Computed values

At the PBE+D3(BJ) level, 1T-HfSe2 (under uniaxial strain of +1.6% in the [11-20] direction) (remark: without LO-TO splitting) shows a top zone-centre optical mode of 216 cm^-1.